First-principles data

According to HSE06, the complex formed by Na replacing Mg and the O vacancy in MgO [#225] (charge 0, spin 1/2, about C4v symmetry, nucleus: Mg with 5 O at 2.03 to 2.09 Å, with the most spin) (remark: the isotropic part lacks core polarization) has a ²⁵Mg isotropic hyperfine coupling constant of -16.1 MHz and an axial component b of the ²⁵Mg hyperfine tensor (A∥ = A_iso + 2b) of -1.75 MHz.